HSE06 ΔSCF on r2SCAN+rVV10 geometries gives a Hf atom (in C7H12HfNO; bonded to O, N and 5 C, and to 3 O of the surface) of the adsorbed product of the step O-Hf(C5H5)(NMe2)2* + H2O → O-Hf(C5H5)(NMe2)(OH)* + HNMe2 (earlier: HfCp(NMe2)3 binds at O-H and loses NMe2 as HNMe2) on hydroxylated monoclinic HfO2(001) surface (7.6 bridging OH/nm²) (0.95 nm⁻² coverage) (remark: not checked against measurements; the product may have lower forms; less sure for a transition metal in a compound) a Hf 4f7/2 XPS chemical shift relative to hafnium bonded to 3 N and 5 C in gaseous cyclopentadienyl tris(dimethylamino)hafnium of 1.14 eV.